formula & symmetry & functional & remark & formation enthalpy [eV atom⁻¹] \\
\hline
Au8Sb & I4/mmm, No. 139 & PBEsol & - & 0.03 \\
TiZrHfCo6Si6 & Fmm2, No. 42 & r²SCAN-L & doubtful: it includes the strain energy of another functional's geometry & -0.64 \\
HfBi2Cu2O4SeS & Cmcm, No. 63 & PBEsol & - & -1.45 \\
ZnAgSr2 & Amm2, No. 38 & PET-OMAD-S (machine-learned potential) & - & -0.21 \\